First-principles data

Formula & Space group & Case & Method & Remark & Result \\
\hline
bulk 2H-MoS$_2$ & - & migration of the Pd interstitial, q = 0 & HSE06 & - & migration barrier within the (0 0 1) plane 0.60 eV \\
chalcopyrite BeGeAs$_2$ & - & vacant Be site (Va$_{Be}$) & r²SCAN with HSE06 band edges & further charges may be stable & number of unpaired electrons in the -1 charge state 1; number of unpaired electrons in the -2 charge state 0.00 \\
cubic PdRb$_2$F$_6$ & #225 & H interstitial (H$_{i}$) & r²SCAN with HSE06 band edges & - & number of unpaired electrons in the +1 charge state 0.00; number of unpaired electrons in the 0 charge state 1; number of unpaired electrons in the -1 charge state 2 \\
CuTi2O2(PO4)2 & P21/c & (100) surface, ending in half a plane of Cu over O & r²SCAN & - & surface relaxation Δz of the outer Cu atoms (relative to the slab center, outward positive) -0.86 angstrom \\
MgGeN2 & I-42d & Ni on Mg's site & r²SCAN with HSE06 band edges & - & zero-phonon energy for electron capture at a centre of charge +1 2.67 eV; structural relaxation energy after a defect of charge +1 captures an electron 0.60 eV; mean phonon energy ħω for electron capture at q = +1 63 meV; lower-bound estimate of the Huang–Rhys parameter S for electron trapping in charge state +1 9.4; classical energy barrier to non-radiative electron capture by the defect in charge state +1 1.80 eV; emission peak energy for radiative electron capture in charge state +1 2.07 eV \\
monoclinic ZnN$_6$ & #14 & - & r²SCAN+rVV10 with HSE06 band edges & - & p-type doping limit above the VBM 2.98 eV; n-type doping limit below the CBM 1.77 eV \\
wurtzite CdSe & #186 & vacant Se site (Va$_{Se}$), at the chemical potential limit most favorable to the defect & r²SCAN+rVV10 with HSE06 band edges & further charges may be stable & defect formation energy ΔH$_D$,q (q = +2, E$_F$ = E$_V$) -0.34 eV; defect formation energy ΔH$_D$,q (q = +1, E$_F$ = E$_V$) 1.06 eV; defect formation energy ΔH$_D$,q (q = 0, E$_F$ = E$_V$) 1.38 eV \\
orthorhombic La$_2$SiO$_4$Se & #57 & vacant Se site (Va$_{Se}$), at the chemical potential limit most favorable to the defect & r²SCAN with HSE06 band edges & further charges may be stable & E$_{form}$ (E$_F$ at midgap) 1.27 eV \\
monoclinic Cu$_4$Bi$_5$S$_{10}$ (001) surface & #12 & S termination above Cu & r²SCAN & - & surface relaxation Δz of the outer S atoms (relative to the slab center, outward positive) -0.20 angstrom \\
α-Al$_2$O$_3$ & - & defect pair of Si on the Al site and C on the Al site (Si$_{Al}$–C$_{Al}$) & r²SCAN & C_Al–Si_Al(-4) can rearrange into a lower defect; C_Al–Si_Al(-4) has rearranged away from the named sites; the host may rearrange around C_Al–Si_Al(-4); C_Al–Si_Al(-4) may not be converged; the host may rearrange around C_Al(-3) & binding energy E$_b$ ((C$_{Al}$–Si$_{Al}$)$^{-4}$ formed from C$_{Al}^{-3}$ + Si$_{Al}^{-1}$, isolated defects minus complex) 2.90 eV \\
orthorhombic Cu$_2$Lu (011) surface & #74 & LuCu termination above Cu & r²SCAN & - & surface relaxation Δz of the outer Cu atoms (relative to the slab center, outward positive) -0.21 angstrom; surface relaxation Δz of the outer Lu atoms (relative to the slab center, outward positive) -0.08 angstrom \\
InAlP2 & P-4m2 & Ce on In's site, in the growth that favours it most & r²SCAN with HSE06 band edges & - & E$_{form}$ (E$_F$ at midgap) 2.29 eV \\
L12 Ni$_3$Fe & #221 & dilute limit of Co doping & r²SCAN & it replaces Ni; with a chemical potential of -0.16 eV for the replaced atom & enthalpy of solution from the pure element -0.09 eV \\
monoclinic AlCdCuTe$_3$ & #8 & self-trapped hole (STH) & r²SCAN+rVV10 & no self-trapped carrier was found & E$_{ST}$ 0.00 eV \\
orthorhombic Zn$_3$LaAs$_3$ & #62 & Zn on the As site (Zn$_{As}$), Wyckoff position 4c at (0.14, 0.25, 0.57) & r²SCAN with HSE06 band edges & - & (+1/0) thermodynamic transition level above the valence band edge 0.35 eV; (+1/0) thermodynamic transition level below the conduction band edge 0.09 eV \\
m-ZrO$_2$ & - & defect pair of Sr on the Zr site and La on the Zr site (Sr$_{Zr}$–La$_{Zr}$) & HSE06 & - & metastable (−2/−3) thermodynamic transition level above the valence band edge 1.22 eV; metastable (−2/−3) thermodynamic transition level below the conduction band edge 3.99 eV \\